Calculated properties

## B₂AsP in P4̄m2, 1 + 1 superlattice
mBJ results
onset of strong absorption (10 per μm): 4.087 eV
reflectance at 589 nm: 25.27 %
refractive index at 589 nm: 3.021
extinction coefficient at 589 nm: 0.004
refractive index at 193 nm: 3.919
extinction coefficient at 193 nm: 3.697

## Ge4SeSTe2 in Pm, 1 + 1 superlattice
mTASK results
onset of strong absorption (10 per μm): 1.693 eV
reflectance at 589 nm: 37.70 %
refractive index at 589 nm: 3.946
extinction coefficient at 589 nm: 0.934
refractive index at 193 nm: 1.503
extinction coefficient at 193 nm: 2.278

## SiGe in P2₁, 2 + 2 superlattice
r2SCAN results
onset of strong absorption (10 per μm): 1.578 eV
reflectance at 589 nm: 56.54 %
refractive index at 589 nm: 6.414
extinction coefficient at 589 nm: 2.016
refractive index at 193 nm: 0.946
extinction coefficient at 193 nm: 2.732

## BaHgO₂ (barium mercury oxide) in R3̄m
RS-DDH results
onset of strong absorption (10 per μm): 5.280 eV
reflectance at 589 nm: 8.696 %
refractive index at 589 nm: 1.836
extinction coefficient at 589 nm: 0.000
refractive index at 193 nm: 2.281
extinction coefficient at 193 nm: 0.478

## Si in P43212
PBEsol results
onset of strong absorption (10 per μm): 1.635 eV
reflectance at 589 nm: 62.34 %
refractive index at 589 nm: 6.916
extinction coefficient at 589 nm: 3.287
refractive index at 193 nm: 0.637
extinction coefficient at 193 nm: 2.749
expt.: Si (Fd-3m): refractive index = 3.49 (median index)

## Mg₂HgAs₂ (magnesium mercury arsenide) in P3m1
HSEsol results
onset of strong absorption (10 per μm): 1.589 eV
reflectance at 589 nm: 43.94 %
refractive index at 589 nm: 4.370
extinction coefficient at 589 nm: 1.530
refractive index at 193 nm: 1.109
extinction coefficient at 193 nm: 2.515

## SrCaTi₂O₆ (strontium calcium titanium oxide) in P4/mmm, 2 + 2 superlattice
SOGGA results
onset of strong absorption (10 per μm): 2.668 eV
reflectance at 589 nm: 23.34 %
refractive index at 589 nm: 2.869
extinction coefficient at 589 nm: 0.004
refractive index at 193 nm: 2.071
extinction coefficient at 193 nm: 1.046

## Ba₂ZnHgO₄ (barium zinc mercury oxide) in P2₁/m, 2 + 2 superlattice
RS-DDH results
onset of strong absorption (10 per μm): 5.571 eV
reflectance at 589 nm: 7.707 %
refractive index at 589 nm: 1.769
extinction coefficient at 589 nm: 0.000
refractive index at 193 nm: 2.110
extinction coefficient at 193 nm: 0.336